compound  space group  system  functional  remark  E_form [eV per atom]  expt.
Pt2NBr  P-4m2  -  DFT-PBEsol  -  0.41  -
In3AlP2As2  Cm  -  revPBE  doubtful: it includes the strain energy of another functional's geometry  -0.33  -
RbInS2  I4/mcm  -  DFT-r2SCAN  -  -1.16  -
Pb3Ge5  Cm  -  PET-MAD-S 1.6 (machine-learned potential)  -  0.20  -
TiNbN2  Pmm2  -  rSCAN  -  -1.49  -
ScInGaN3  Cm  -  LAK  doubtful: it includes the strain energy of another functional's geometry  -0.84  -
Tl6GaSb  P-6m2  -  DFT-PBE  -  0.05  -
BiFeTe3  Pm-3m  -  DFT (LDA)  doubtful  0.24  -
Mg2AsI  P3m1  -  PET-OMat-S (machine-learned potential)  -  -0.77  -
WMoTe4  P-6m2  -  rev-vdW-DF2  -  -0.15  -
CrAsP4  Pna21  -  DFT-PBE  -  0.04  -
Li2TaSbO6  P4/m  -  DFT-PBE  -  -2.04  -
In2AlAs3  Cm  Cm atomic arrangement  MACE-MPA-0 (machine-learned potential)  -  -0.31  -
Li2TaNbO6  C2  -  r2SCAN+rVV10  -  -2.88  -
Mg3Zn2S3Se2  Cm  -  DFT-PBEsol  -  -1.08  -
Ga2Al2As3Sb  Pm  -  MACE-MPA-0 (machine-learned potential)  -  -0.35  -
Ta2O5  Pmm2  -  DFT-PBEsol  -  -2.82  Ta2O5 (phase not stated): formation enthalpy -2062 kJ/mol
Li2As3  C2/m  -  SevenNet-l3i5 (machine-learned potential)  -  -0.33  -
Cd2Zn2SSe3  Pm  -  DFT-PBEsol  -  -0.62  -
PbGeO2  Cmc21  -  SevenNet-l3i5 (machine-learned potential)  -  -1.07  -
SiGe  P63mc  started as P63mc  DFT-r2SCAN  doubtful: it includes the strain energy of another functional's geometry  0.04  -
SrFe2Si9  C2/c  -  DFT-PBE  -  -0.18  -
Cd3PAs  P-6m2  -  DFT-PBEsol  -  0.04  -
Pd4GeSi3  R3  -  DFT-PBEsol  -  -0.44  -
Sr2HfTiO6  I4/m  -  DFT-PBEsol  -  -3.33  -
ReVS3Te  Pmn2_1  -  optB88-vdW  -  -0.74  -
MgZnO2  Pmn21  -  DFT-PBEsol  -  -2.04  -
SnZnSeTe  P4/mmm  -  DFT-r2SCAN  -  -0.29  -
Zr2S3Se  Imm2  -  DFT-PBE  doubtful: it includes the strain energy of another functional's geometry  -1.57  -
Ta2CuAl  Pmmm  -  DFT-r2SCAN  -  -0.09  -
HfWO4  Cmmm  -  DFT-PBEsol  -  -2.60  -
AuCuNiSn  F-43m  -  PET-OMat-S (machine-learned potential)  -  0.06  -